Calculations on the orthorhombic In2Sn5 (0 1 0) surface (Immm) (d_slab = 11.2 Å) with HSE12 (remark: doubtful: it includes the strain energy of another functional's geometry) yield a surface energy of 0.35 J/m^2. With WC, we obtain for the orthorhombic LiCaSb (0 0 1) surface (Pnma) (d_slab = 16.4 Å) a surface energy of 0.87 J/m^2. Calculations on the orthorhombic Ti3TaMo8 (0 0 1) surface (Immm) (d_slab = 14.3 Å) with DFT-HSE06 (remark: doubtful: it includes the strain energy of another functional's geometry) yield a surface energy of 3.98 J/m^2. Calculations on the orthorhombic SrAuP (1 0 0) surface (Immm) (d_slab = 4.3 Å) with optB88-vdW (remark: doubtful: it includes the strain energy of another functional's geometry) yield a surface energy of 1.05 J/m^2. With DFT-r2SCAN, we obtain for the orthorhombic CaGeO3 perovskite (1 0 0) surface (d_slab = 5.3 Å) a surface energy of 1.03 J/m^2. With PET-OMat-S (machine-learned potential), we obtain for the orthorhombic VCr2 (0 1 0) surface (Cmcm) (d_slab = 18.2 Å) a surface energy of 2.98 J/m^2. With BEEF-vdW, we obtain for the tetragonal CeSi2 (1 1 0) surface (I4_1/amd) (d_slab = 10.0 Å) (remark: doubtful: it includes the strain energy of another functional's geometry) a surface energy of 1.06 J/m^2. Calculations on the tetragonal Sc5Ir4Ga (1 1 0) surface (P4/mmm) (d_slab = 9.1 Å) with PET-OMAD-S (machine-learned potential) yield a surface energy of 1.73 J/m^2. Calculations on the (11-20) surface of KZnP (P63/mmc) (4.0 Å film) with DFT-PBEsol yield a surface energy of 0.54 J/m^2. Calculations on the orthorhombic YRuSn2 (0 0 1) surface (Cmcm) (d_slab = 11.0 Å) with DFT-PBEsol yield a surface energy of 1.34 J/m^2. With DFT-PBEsol, we obtain for the orthorhombic YAgSe2 (0 0 1) surface (P2_12_12_1) (d_slab = 6.8 Å) a surface energy of 0.47 J/m^2. With DFT-r2SCAN, we obtain for the cubic RhAsS (1 1 0) surface (P2_13) (d_slab = 8.1 Å) a surface energy of 1.66 J/m^2. With WC, we obtain for the orthorhombic Hf6CN5 (0 1 0) surface (Cmmm) (d_slab = 13.6 Å) (remark: doubtful: it includes the strain energy of another functional's geometry) a surface energy of 1.65 J/m^2. Calculations on the orthorhombic ZrPdSn (0 0 1) surface (Pnma) (d_slab = 11.8 Å) with DFT-r2SCAN (remark: doubtful: it includes the strain energy of another functional's geometry) yield a surface energy of 1.54 J/m^2. With r2SCAN+rVV10, we obtain for the tetragonal MgSc2Fe (1 1 0) surface (P4/mmm) (d_slab = 4.4 Å) (remark: doubtful: the cells may be in different spin or electronic states, so their differences needn't come from the stated change) a surface energy of 1.32 J/m^2. With HSEsol, we obtain for the orthorhombic TiCu2 (0 1 0) surface (Cmcm) (d_slab = 6.8 Å) (remark: doubtful: it includes the strain energy of another functional's geometry) a surface energy of 2.01 J/m^2.